Task: estimate the PBEsol result for randomly placed Si atoms on W sites in wolfram (W) [Im-3m, #229] (N_defects/N_sites = 3.0/100).
Answer: root mean square deviation (RMSD) of atomic positions from the lattice sites 0.01 Å and largest principal strain against the perfect crystal at equal volume (in any cell, uncertain by up to 2 points) 0.1 %